At the HSE06+D3(BJ) level, a W vacancy near the interface of amorphous HfO2 on monolayer WSe2 (3.2 Å into the monolayer WSe2 from interface 1, at a site bonded to 6 Se) (remark: one site in one model; one charge is only metastable; the defect moves or rebonds away from this site; not converged with the cell's size; this method missed its lab check; includes rebonding) shows a vertical level above valence band of monolayer WSe2 (charge +3 to +2) of 0.12 eV, a relaxation energy after the vertical transition (charge +3 to +2) of 0.24 eV, a vertical level above valence band of monolayer WSe2 (charge +2 to +3) of -0.57 eV, a relaxation energy after the vertical transition (charge +2 to +3) of 0.44 eV and a mass-weighted displacement ΔQ between the charge states (+3/+2) of 11.6 amu^½ Å. According to r²SCAN on HSE06 geometries, Hf on In's site next to Mg on In's site in bixbyite In2O3 (space group Ia-3) (charge +1, spin 1/2, on the In site with 6 O at a mean 2.18 Å and the In site with 6 O at a mean 2.19 Å, about C1 symmetry, nucleus: In with 6 O at 2.13 to 2.19 Å, 2.19 Å from the atom with the most spin) has a quadrupole coupling eQVzz/h of ¹¹⁵In of -83.5 MHz and a net spin on the atom (in its Voronoi cell) of -0.009 electrons. According to r²SCAN with semicore states, an In atom (bonded to 6 O at 2.12 to 2.29 Å) in amorphous multicomponent oxide with In, Ga and Zn cations in a mole ratio of 2:1:3 (defect-free, quenched sample 4) (remark: such values missed their lab check, which had only other elements; a learned potential made the glass) has a quadrupole coupling C_Q of ¹¹⁵In of -150 MHz. At the RPBE//rev-vdW-DF2 level, the reaction Ru(dmpd)2(g) + 1/2 CH3OH(g) → Ru(s) + 2 Hdmpd(g) + 1/2 CO(g) (Hdmpd: 2,4-dimethyl-1,3-pentadiene, dmpd: 2,4-dimethylpentadienyl) (remark: this method missed its lab check, putting depositions too far uphill) shows an electronic reaction energy of -1.02 eV, a reaction free energy with each gas at 1 bar (200 °C) of -2.24 eV, a reaction free energy with each gas at 1 bar (300 °C) of -2.48 eV and a reaction free energy with each gas at 1 bar (400 °C) of -2.73 eV.